Simulation summary

Calculations on [In(C<sub>10</sub>H<sub>12</sub>N<sub>2</sub>O<sub>8</sub>)(H<sub>2</sub>O)<sub>2</sub>]⁻ dissolved in water (dodecahedral, singlet, ligand bound by 2 amine N and 4 carboxyl O; ligand, in any protonation state: ethylenediaminetetraacetate) with ωB97M-V/SMD//B3LYP-D4 with no outer waters yield a smallest Wiberg index between indium and a coordinated carboxyl oxygen of 0.32, a maximum In–O(carboxyl) Wiberg bond index (WBI) of 0.35, a Wiberg bond index (WBI) for In–N(amine) of 0.22 and a Wiberg bond index between indium and the aqua ligand of 0.19.